Calculated properties

## the gas-phase dissociative ionization e⁻ + SbOBr2 → SbBr2 + O⁺ + 2 e⁻
r2SCAN-D4//ωB97X-D3(BJ) results
remark: not checked against measurements
thermochemical threshold energy at 0 K: 16.80 eV

## electron-impact ion-pair formation from gas-phase ZnCl2(AsH3) giving ZnCl(AsH3)⁺ and Cl⁻
r2SCAN-D4//ωB97X-D3(BJ) results
remark: not checked against measurements
thermochemical threshold energy at 0 K: 7.27 eV

## gas-phase dissociative electron attachment e⁻ + BCl(NMe2) → BCl + NMe2⁻
CCSD(T)//ωB97X-D3(BJ) results
remark: not checked against measurements
thermochemical threshold energy at 0 K: 3.06 eV

## formation of the HCNH⁺/H⁻ ion pair in electron collisions with free CH2=NH molecules, parent molecule: methanimine
r2SCAN-D4//ωB97X-D3(BJ) results
remark: not checked against measurements
thermochemical threshold energy at 0 K: 10.50 eV

## SF2⁺ + Br + 2e⁻ channel in electron ionization of gaseous SF2Br
r2SCAN-D4//ωB97X-D3(BJ) results
remark: not checked against measurements
thermochemical threshold energy at 0 K: 10.84 eV

## gas-phase dissociative ionization e⁻ + ZnMe(OAc) → ZnMe⁺ + OAc + 2 e⁻
r2SCAN-D4//ωB97X-D3(BJ) results
remark: not checked against measurements
thermochemical threshold energy at 0 K: 11.64 eV

## the gas-phase ion-pair formation e⁻ + W(CO)5(N2) → W(CO)5⁻ + N2⁺ + e⁻
r2SCAN-D4//ωB97X-D3(BJ) results
remark: not checked against measurements
thermochemical threshold energy at 0 K: 14.30 eV

## OH⁻ + Ta(OH)2 fragmentation channel in DEA to gaseous Ta(OH)3
r2SCAN-D4//ωB97X-D3(BJ) results
remark: not checked against measurements; a ground state's spin is unsure
thermochemical threshold energy at 0 K: 3.53 eV

## gas-phase dissociative electron attachment e⁻ + Ru(acac)3 → Ru(acac)2⁻ + acac, acac: acetylacetonato
PBE0-D3(BJ)//ωB97X-D3(BJ) results
remark: not checked against measurements
thermochemical threshold energy at 0 K: 2.09 eV

## gas-phase dissociative ionization e⁻ + RhMe(CO)2 → RhMe(CO) + CO⁺ + 2 e⁻
ωB97M-V//ωB97X-D3(BJ) results
remark: not checked against measurements
thermochemical threshold energy at 0 K: 15.60 eV

## gas-phase dissociative ionization e⁻ + BEt2Cl → BEt2 + Cl⁺ + 2 e⁻
B2GP-PLYP-D3(BJ)//ωB97X-D3(BJ) results
remark: not checked against measurements
thermochemical threshold energy at 0 K: 18.18 eV

## gas-phase dissociative electron attachment e⁻ + FeCp(SiH3)(CO)2 → FeCp(CO)2⁻ + SiH3
ωB97M-V//ωB97X-D3(BJ) results
remark: not checked against measurements
thermochemical threshold energy at 0 K: 1.47 eV

## NHCl⁺ + Cl + 2e⁻ channel in electron ionization of gaseous NHCl2
CCSD(T)//ωB97X-D3(BJ) results
remark: not checked against measurements; a ground state's spin is unsure
thermochemical threshold energy at 0 K: 12.48 eV

## gas-phase ion-pair formation e⁻ + ZnH(OEt) → Zn(OEt)⁺ + H⁻ + e⁻
PBE0-D3(BJ)//ωB97X-D3(BJ) results
remark: not checked against measurements
thermochemical threshold energy at 0 K: 10.88 eV

## dissociative electron capture by gaseous CF3CHO to give CF3CO + H⁻, parent molecule: trifluoroacetaldehyde
PBE0-D3(BJ)//ωB97X-D3(BJ) results
remark: not checked against measurements
thermochemical threshold energy at 0 K: 3.20 eV

## gas-phase dissociative ionization e⁻ + In(NMe3) → In + NMe3⁺ + 2 e⁻
B2GP-PLYP-D3(BJ)//ωB97X-D3(BJ) results
remark: not checked against measurements
thermochemical threshold energy at 0 K: 8.16 eV